Calculated properties

Cu2AuAsSe4 (I-42m, #121) was studied in rev-vdW-DF2 (remark: doubtful: it includes the strain energy of another functional's geometry), where its mixing energy relative to Cu3AsSe4 and Au3AsSe4 in the I-42m structure equals -0.573 meV/atom.